We ran r2SCAN+rVV10 on ordered NpBr1.5Cl1.5 [No. 174] and found that its nearest-neighbour Np–Cl distance is 2.91 Å and its nearest-neighbour Np–Br distance is 3.05 Å.
We ran r2SCAN on CdCsF5Tl2 [No. 71] and found that its nearest-neighbour Cd–F distance is 2.20 Å, its nearest-neighbour Tl–F distance is 2.66 Å and its nearest-neighbour Cs–F distance is 3.22 Å.
When C7H12Cl3CuNO [No. 2] is calculated with r2SCAN+rVV10, the nearest-neighbour H–Cl distance is 2.16 Å.
We ran r2SCAN+U on FFeO [No. 14] and found that its nearest-neighbour Fe–O distance is 1.86 Å and its nearest-neighbour Fe–F distance is 2.07 Å.